Calculated properties

Cr3NiBi4 (space group P-3m1), on the lattice of Cr3NiSb4
functional: GGA-PBEsol
net moment: 1.06 μB/atom

HfS$_{2}$Se$_{2}$V, two-dimensional crystal
functional: GGA-PBEsol
net moment: 0.17 μB/atom